CdCo2F6 (10-10) (space group No. 162) (slab thickness = 4.5 Å) was studied in DFT-HSE06, where its surface energy per unit area equals 0.7 J/m^2.
Mg2Pt3Sc2 (11-20) (space group No. 166) (slab thickness = 9.1 Å) was studied in DFT (LDA), where its density of electronic states g(E) within roughly 0.2 eV on either side of the Fermi level equals 0.542 states/eV per atom.
Ge6Ti2V (001) (space group No. 21) (slab thickness = 6.7 Å) was studied in PBEsol+DMFT, where its calculated band gap equals 0.0 eV.
Au3CuNi5 (space group No. 44) was studied in MACE-MPA-0 (machine-learned potential), where its volume equals 13 Å^3/atom.
A neutral vanadium-on-silicon antisite defect (next to 2 Hf, 2 Si, 2 Ti and 2 V) in HfSi8Ti2V (space group No. 1) (36-atom supercell, referenced to the pure elements) was studied in GAM (remark: doubtful: it includes the strain energy of another functional's geometry), where its E_f equals 1.4 eV.
A radium dopant on a cesium site (Ra_Cs) (site 2 of 2) in CsF4Fe (space group No. 129) (1 out of 4) was studied in SCAN (remark: not the ground state), where its net magnetic moment of the simulation cell (spin only) equals 19 μ_B and its maximum site-projected spin moment equals 4.180 μ_B.
A neutral arsenic vacancy (V_As) (site 3 of 4) in Al5As4GaSb2 (space group No. 156) (calculated in a cell of 48 atoms) was studied in DFT-r2SCAN (remark: doubtful: the moment doesn't fit the electron count, so bands are partly filled on this k-mesh), where its net magnetic moment of the simulation cell (spin only) equals 0.778 μ_B and its maximum site-projected spin moment equals 0.085 μ_B.
AgAuCs2Te2 (11-20) (space group No. 187) (slab thickness = 7.1 Å) was studied in DFT-HSE06, where its calculated band gap equals 2.4 eV.